DFT results

| formula | space group | case | theory | remark | result |
|---|---|---|---|---|---|
| orthorhombic HfReTa | Imma | - | TPSS | - | electronic DOS in a window of about ±0.4 eV centered on the Fermi energy 0.482 states/eV per atom |
| trigonal MgO$_2$Zn(11$\bar{2}$0) surface | P3m1 | 9.8 Å slab | GGA-PBEsol | - | electron affinity (EA) 3.7 eV |
| orthorhombic GeSiTi$_2$ | Pmmm | neutral antisite titanium on the silicon sublattice (Ti$_{\mathrm{Si}}$), -1.2% biaxial strain in the (100) plane of the ordered structure, 32-atom supercell | GGA-PBE | - | average outward displacement of the defect's nearest neighbors -0.005 Å; maximum displacement of a host atom from its unrelaxed position 0.169 Å |
| Nd2AlGaO6 | R-3 | - | MACE-MPA-0 (machine-learned potential) | - | compression modulus 181 GPa |
| monoclinic BiSbSeTe$_2$ | P2/m | 2D slab, 2 monolayers | HSE | - | calculated E$_g$ 0.7 eV |
| cubic CsI$_6$PtRb | F$\bar{4}$3m | - | BLYP | - | transverse wave speed c$_T$ in a polycrystalline solid 0.986 km/s; Debye temperature Θ$_D$ from the average sound velocity 92.63 K |
| delta′-niobium nitride | - | sulfur-for-nitrogen substitution (S$_{\mathrm{N}}$), site fraction 1/18 | GGA-PBE | - | ΔE$_{sub}$ 3.1 eV |
| L12 Pt$_3$Sc | Pm$\bar{3}$m | - | r²SCAN | doubtful | electronic DOS in a window of about ±0.4 eV centered on the Fermi energy 0.603 states/eV per atom |
| hexagonal NbSe$_4$W | P$\bar{6}$m2 | - | GGA-PBEsol | - | electronic DOS in a window of about ±0.4 eV centered on the Fermi energy 0.392 states/eV per atom |
| tetragonal CNTi$_2$ | P4/mmm | - | GGA-PBEsol | - | lattice parameter along the a axis 3.001 Å; c 4.249 Å; ρ 5.282 g/cm³; average nearest-neighbor distance 2.122 Å; closest atom–atom distance 2.122 Å |
| rhombohedral AsGaInSb | R3m | - | r²SCAN | - | heat of formation -0.2 eV per atom |
| orthorhombic MoN$_4$Nb$_3$ | Pmm2 | - | GGA-PBE | doubtful: it includes the strain energy of another functional's geometry | heat of formation -1.0 eV per atom |